DFT results

amorphous SiO2 with 4.1 OH per nm², reaction O-H* + Al(iBu)3 → O-Al(iBu)2* + isobutane (Al(iBu)3 = triisobutylaluminium), 1.45 nm² cell, gas at 10 Pa; transition-state theory on optB88-vdW//r²SCAN+rVV10 (remark: r2SCAN+rVV10 missed its lab check on sticking probabilities; one patch of a glass that a learned potential made; the adsorbed and transition states count from slightly different forms of the surface; the reference surface relaxed to a lower form; the slab has a lower form); kB T² d ln k/dT for the reaction from the adsorbed state at 250 °C: 0.33 eV; log10 of the forward rate constant from the adsorbed state (s⁻¹) at 250 °C: 8.5